| Crystal | Case | Theory | Remark | log10 of the high-pressure-limit rate constant (cm³ molecule⁻¹ s⁻¹) at 100 °C | log10 of the high-pressure-limit rate constant (cm³ molecule⁻¹ s⁻¹) at 200 °C | log10 of the high-pressure-limit rate constant (cm³ molecule⁻¹ s⁻¹) at 300 °C | log10 of the high-pressure-limit rate constant (cm³ molecule⁻¹ s⁻¹) at 400 °C |
|---|---|---|---|---|---|---|---|
| gas-phase ligand exchange SiH3N(CH3)2 + AlH3 → SiH4 + AlH2(N(CH3)2) | - | transition-state theory with Eckart tunneling on ωB97M-V//ωB97X-D3(BJ) | not checked against measurements; overstated, as the saddle lies below the reactants | -9.5 | -10.1 | -10.8 | -11.2 |
| In(CH₃)₃ + SiH₄ → In(SiH₃)(CH₃)₂ + CH₄ (silylation, gas phase) | - | transition-state theory with Eckart tunneling on CCSD(T)//ωB97X-D3(BJ) | not checked against measurements; its basis overbinds saddles with such heavy atoms, so the barrier is probably too low | -33.3 | -29.2 | -26.4 | -24.4 |
| gas-phase reaction Hf(MeCp)2(CH3)2 + Si(OH)(NH2)3 → Hf(OSi(NH2)3)(MeCp)(CH3)2 + MeCpH | second reactant: a molecular model of a silanol on nitride; surface modeled: silicon nitride; MeCpH: 1-methylcyclopentadiene | transition-state theory with Eckart tunneling on PBE0-D3(BJ)//ωB97X-D3(BJ) | not checked against measurements; part of the path wasn't followed, so the barrier may be higher | -23.4 | -22.1 | -21.2 | -20.5 |
| gas-phase ligand exchange Ir(acac)(cod) + AlH3 → IrH(cod) + AlH2(acac) | acac: acetylacetonate, cod: 1,5-cyclooctadiene | transition-state theory with Eckart tunneling on r2SCAN-D4//ωB97X-D3(BJ) | not checked against measurements; in ωB97M-V at 300 °C it's limited by collisions, so only an upper bound; overstated, as the saddle lies below the reactants; the pair may be trapped as a complex | -9.4 | -9.3 | -9.3 | -9.3 |
| gas-phase abstraction Ir(EtCp)(cod) + CH3 → Ir(cyclo[CH2CH2CHCHCH2CHCHCH])(EtCp) + CH4 | cod: 1,5-cyclooctadiene | transition-state theory with Eckart tunneling on PW6B95-D3(BJ)//ωB97X-D3(BJ) | not checked against measurements | -16.1 | -15.6 | -15.2 | -14.8 |
| gas-phase oxidative addition MoHCp(CO)2 + NH3 → MoH2(NH2)Cp(CO)2 | - | transition-state theory with Eckart tunneling on r2SCAN-D4//ωB97X-D3(BJ) | the same calculation in ωB97M-V missed its lab check on rates; may be far slower at low pressure; the pair may be trapped as a complex | -15.1 | -14.8 | -14.5 | -14.3 |
| gas-phase formation of Mo(CH₃)F₅ and Al(CH₃)₂F from MoF₆ and Al(CH₃)₃ via ligand exchange | - | transition-state theory with Eckart tunneling on ωB97M-V//ωB97X-D3(BJ) | not checked against measurements | -16.1 | -15.7 | -15.4 | -15.2 |
| the gas-phase abstraction SiH2Cl2 + CH3 → SiHCl2 + CH4 | - | transition-state theory with Eckart tunneling on r2SCAN-D4//ωB97X-D3(BJ) | - | -14.2 | -13.8 | -13.6 | -13.3 |
| vapor-phase conversion of Ru(CO)₃ into RuH(CH₃O)(CO)₃ via CH₃OH oxidative addition | - | transition-state theory with Eckart tunneling on CCSD(T)//ωB97X-D3(BJ) | the same calculation in ωB97M-V missed its lab check on rates; overstated, as the saddle lies below the reactants; may be far slower at low pressure; its basis overbinds saddles with such heavy atoms, so the barrier is probably too low | -12.0 | -12.5 | -12.8 | -13.0 |
| the gas-phase oxidative addition Rh(C2H4)(acac) + NH3 → RhH(C2H4)(acac)(NH2) | acac: acetylacetonate | transition-state theory with Eckart tunneling on PBE0-D3(BJ)//ωB97X-D3(BJ) | the same calculation in ωB97M-V missed its lab check on rates; may be far slower at low pressure; the pair may be trapped as a complex | -14.4 | -14.2 | -14.1 | -13.9 |
| gas-phase formation of IrCl(CO)₃ and SiH₂ClCH₂CHCH₂ from Ir(CH₂CHCH₂)(CO)₃ and SiH₂Cl₂ via ligand exchange | - | transition-state theory with Eckart tunneling on PBE0-D3(BJ)//ωB97X-D3(BJ) | not checked against measurements; part of the path wasn't followed, so the barrier may be higher | -30.7 | -27.5 | -25.3 | -23.8 |
| gas-phase ligand exchange between AlH(CH₃)₂ and SiH₃N(CH₃)₂ to form AlH(N(CH₃)₂)(CH₃) and SiH₃CH₃ | - | transition-state theory with Eckart tunneling on PBE0-D3(BJ)//ωB97X-D3(BJ) | not checked against measurements; overstated, as the saddle lies below the reactants | -17.3 | -17.1 | -16.9 | -16.8 |
| gas-phase reaction Si(CH3)3(N(CH3)2) + Si(O)(OSiH3)3 → Si(CH2)(CH3)2(N(CH3)2) + Si(OH)(OSiH3)3 | second reactant: a molecular model of a non-bridging oxygen, which is an Si-O radical; surface modeled: silica | transition-state theory with Eckart tunneling on ωB97M-V//ωB97X-D3(BJ) | not checked against measurements; overstated, as the saddle lies below the reactants | -14.9 | -15.6 | -15.9 | -16.2 |
| gas-phase silylation Al(CH3CH(CH3)O)(CH3)2 + Si2H6 → Al(SiH3)(CH3)2 + SiH3OCH(CH3)2 | - | transition-state theory with Eckart tunneling on ωB97M-V//ωB97X-D3(BJ) | not checked against measurements | -22.5 | -21.1 | -20.2 | -19.5 |
| gas-phase abstraction Ta((CH3)3CN)(N(CH3)2)3 + H → Ta((CH3)3CN)(CH3NCH2)(N(CH3)2)2 + H2 | - | transition-state theory with Eckart tunneling on r2SCAN-D4//ωB97X-D3(BJ) | not checked against measurements | -8.8 | -8.9 | -9.0 | -9.1 |
| NbF₅ + Si₂Cl₆ → Nb(SiCl₃)F₄ + SiCl₃F (silylation, gas phase) | - | transition-state theory with Eckart tunneling on PW6B95-D3(BJ)//ωB97X-D3(BJ) | not checked against measurements | -31.4 | -28.0 | -25.7 | -24.1 |
| the gas-phase ligand exchange MoO2I2 + SiH3N(CH3)2 → MoO2(N(CH3)2)I + SiH3I | - | transition-state theory with Eckart tunneling on ωB97M-V//ωB97X-D3(BJ) | not checked against measurements | -21.8 | -20.6 | -19.8 | -19.2 |
| gas-phase reaction Ru(EtCp)(dmpd) + Si(OH)(NH2)3 → Ru(OSi(NH2)3)(EtCp) + Hdmpd | second reactant: a molecular model of a silanol on nitride; surface modeled: silicon nitride; Hdmpd: 2,4-dimethyl-1,3-pentadiene, dmpd: 2,4-dimethylpentadienyl | transition-state theory with Eckart tunneling on PW6B95-D3(BJ)//ωB97X-D3(BJ) | not checked against measurements; part of the path wasn't followed, so the barrier may be higher | -27.5 | -25.2 | -23.7 | -22.6 |
| the gas-phase reaction HfCpCl3 + Si(OCH3)(OSiH3)3 → Hf(CH3O)CpCl2 + SiCl(OSiH3)3 | second reactant: a molecular model of a methoxy group; surface modeled: silica | transition-state theory with Eckart tunneling on ωB97M-V//ωB97X-D3(BJ) | not checked against measurements; another of the model's groups binds in the highest saddle, which may lie too low | -24.4 | -23.3 | -22.5 | -21.8 |
| gas-phase formation of IrHCl₂ and SiH₃SiH₂Cl from IrCl₃ and Si₂H₆ via ligand exchange | - | transition-state theory with Eckart tunneling on r2SCAN-D4//ωB97X-D3(BJ) | not checked against measurements; in ωB97M-V at 300 °C it's limited by collisions, so only an upper bound; overstated, as the saddle lies below the reactants; strong spin-orbit coupling is left out | -9.5 | -9.5 | -9.4 | -9.4 |
| gas-phase oxidative addition Ir(acac)(CO)2 + N2H4 → Ir(acac)(NH2)2(CO)2 | acac: acetylacetonate | transition-state theory with Eckart tunneling on PBE0-D3(BJ)//ωB97X-D3(BJ) | the same calculation in ωB97M-V missed its lab check on rates; spin-contaminated; may be far slower at low pressure | -42.4 | -36.4 | -32.5 | -29.7 |
| gas-phase reaction MoOCl4 + Si(NH2)(OSiH3)3 → MoO(NHSi(OSiH3)3)Cl3 + HCl | second reactant: a molecular model of an amino group on oxide; surface modeled: silicon oxynitride | transition-state theory with Eckart tunneling on PW6B95-D3(BJ)//ωB97X-D3(BJ) | not checked against measurements | -19.4 | -18.9 | -18.6 | -18.3 |
| the gas-phase protolysis SiCl4 + CH3CH(CH3)OH → SiCl3OCH(CH3)2 + HCl | - | transition-state theory with Eckart tunneling on ωB97M-V//ωB97X-D3(BJ) | this method missed its lab check on rates; part of the path wasn't followed, so the barrier may be higher | -23.0 | -21.3 | -20.3 | -19.5 |
| gas-phase formation of MoO₂ClI and SiH₂ClI from MoO₂I₂ and SiH₂Cl₂ via ligand exchange | - | transition-state theory with Eckart tunneling on CCSD(T)//ωB97X-D3(BJ) | not checked against measurements; its basis overbinds saddles with such heavy atoms, so the barrier is probably too low | -30.4 | -27.1 | -25.0 | -23.5 |
| the gas-phase reaction Mo(CO)5 + Si(OH)(OSiH3)3 → MoH(OSi(OSiH3)3)(CO)5 | second reactant: a molecular model of a lone silanol; surface modeled: silica | transition-state theory with Eckart tunneling on PBE0-D3(BJ)//ωB97X-D3(BJ) | not checked against measurements | -26.2 | -24.3 | -22.9 | -22.0 |
| gas-phase oxidative addition Ir(C2H4)Cp + NH3 → IrH(C2H4)(NH2)Cp | - | transition-state theory with Eckart tunneling on ωB97M-V//ωB97X-D3(BJ) | this method missed its lab check on rates; overstated, as the saddle lies below the reactants; may be far slower at low pressure | -13.6 | -13.6 | -13.5 | -13.5 |
| gas-phase formation of TaHBr₄ and SiH₃SiH₂Br from TaBr₅ and Si₂H₆ via ligand exchange | - | transition-state theory with Eckart tunneling on ωB97M-V//ωB97X-D3(BJ) | not checked against measurements | -24.0 | -22.0 | -20.7 | -19.7 |
| gas-phase formation of MoCl₄I and SiH₂ClI from MoCl₅ and SiH₂I₂ via ligand exchange | - | transition-state theory with Eckart tunneling on PW6B95-D3(BJ)//ωB97X-D3(BJ) | not checked against measurements | -22.6 | -21.2 | -20.3 | -19.6 |
| gas-phase abstraction Cu(iPr-amd) + H → Cu(CH3CH(CH3)NC(CH2)NCH(CH3)CH3) + H2 | iPr-amd: N,N'-diisopropylacetamidinate | transition-state theory with Eckart tunneling on PBE0-D3(BJ)//ωB97X-D3(BJ) | not checked against measurements | -13.4 | -12.9 | -12.6 | -12.3 |
| gas-phase formation of Al(C₂H₅)F₂ and Zn(C₂H₅)F from AlF₃ and Zn(C₂H₅)₂ via ligand exchange | - | transition-state theory with Eckart tunneling on r2SCAN-D4//ωB97X-D3(BJ) | not checked against measurements; in ωB97M-V at 300 °C it's limited by the products' separation, so only an upper bound; part of the path wasn't followed, so the barrier may be higher; overstated, as the saddle lies below the reactants; the pair may be trapped as a complex | -15.8 | -14.3 | -13.3 | -12.6 |
| vapor-phase N₂H₄ addition to MoO₂Cl₂ producing MoO(NH₂NH)(OH)Cl₂ | - | transition-state theory with Eckart tunneling on CCSD(T)//ωB97X-D3(BJ) | not checked against measurements; may be far slower at low pressure; its basis overbinds saddles with such heavy atoms, so the barrier is probably too low | -23.9 | -22.2 | -20.9 | -20.0 |
| gas-phase formation of AlClF₂ and SiH₂ClF from AlF₃ and SiH₂Cl₂ via ligand exchange | - | transition-state theory with Eckart tunneling on PBE0-D3(BJ)//ωB97X-D3(BJ) | not checked against measurements; overstated, as the saddle lies below the reactants | -12.2 | -12.6 | -12.9 | -13.0 |